rev-vdW-DF2//r2SCAN+rVV10 run on amorphous Al2O3 with 7.2 F per nm², reaction Al* + F* + HBr(g) → AlBr* + HF(g) at a top Al atom (originally bonded to 2 O and 2 F), 1.11 nm² cell (remark: not checked against measurements; one patch of a glass that a learned potential made; the surface is metastable, as it has a lower form) finished: reaction energy of the ligand's uptake = 0.27 eV
ωB97M-V//r2SCAN+rVV10 run on fluorinated monoclinic ZrO2(-111), with 18.0 F per nm², reaction ZrBr2* + F* + HBr(g) → ZrBr3* + HF(g) at a top Zr atom (originally bonded to already come out onto the surface, 6.4 Å from its site, and has 6 F), in a rebuilt form of the surface, 1.33 nm² cell (remark: not checked against measurements; a state may be metastable; the surface has many rebuilt forms, and lower ones may exist; the surface is metastable, as it has a lower form) finished: reaction energy of the ligand's uptake = 0.27 eV